Computed values

Task: estimate the HSE06@PBE result for BaBiLi [P-62m] (+2% [0001] uniaxial strain).
Answer: calculated smallest valence-to-conduction band gap at the same k-point 1.122 eV

Task: estimate the WC+SOC result for RhCo [P-6m2].
Answer: total magnetic moment per atom 1.2 μ_B/atom

Task: estimate the PBEsol result for Ni3Ru7 [Amm2] (+1.6% (100) biaxial strain).
Answer: calculated Eg 0.0 eV

Q: What does LDA (VWN) give for Co2Fe5Ni2Pd [P4/mmm] (P = 6 GPa)?
A: The total magnetic moment per atom is 1.9 μ_B/atom.

Task: estimate the HSE03 result for indium nitride [F-43m].
Answer: calculated Eg 0.3 eV
Experiment gives InN (F-43m) a band gap of 0.61 eV (zincblende, direct).

Task: estimate the MACE-MPA-0 (machine-learned potential) result for Co7Mo3Nb3 [R3m] (ε = +2% along [0001], all other strain components zero).
Answer: energy difference ΔE with respect to the unstrained lattice 5.641 meV per atom and σ (uniaxial, tension positive) 6.702 GPa

Task: estimate the rev-vdW-DF2 result for hafnium ditelluride [Pa-3].
Answer: volume 29 Å3/atom

Task: estimate the GW (G0W0 from PBE) result for B1 lithium hydride (+2% (001) biaxial strain).
Answer: calculated smallest valence-to-conduction band gap at the same k-point 4.819 eV

Task: estimate the PBEsol result for AlAu2LaO4 [C2/m] (P = 10 GPa).
Answer: a 11.84 Å, b 3.148 Å, lattice parameter c 5.867 Å, mass density 9.524 g/cm^3, mean distance to the closest neighbouring atom 1.970 Å and mean distance between the gold site and the 2 closest atoms 1.988 Å

Task: estimate the r2SCAN result for BiNaSe2 [R-3m].
Answer: C33 53.45 GPa, C44 23.23 GPa, Poisson's ratio (Voigt–Reuss–Hill average) 0.243, longitudinal sound velocity vl (polycrystalline) 3.412 km/s, shear sound speed (polycrystalline) 1.988 km/s and ΘD (elastic) 219.1 K

Task: estimate the PBEsol result for AsIn3PSb [P3m1].
Answer: mass density 5.405 g/cm^3, mean distance to the closest neighbouring atom 2.626 Å, a 4.355 Å, lattice parameter c 10.70 Å and mean distance between the indium site and the 4 closest atoms 2.673 Å

Q: What does SevenNet-l3i5 (machine-learned potential) give for ordered Ge0.5Si0.5O2 [Cmmm] (same cell size and shape as SnSiO4)?
A: The min. optical phonon freq. at Γ (imag. as negative) is 147.5 cm^-1.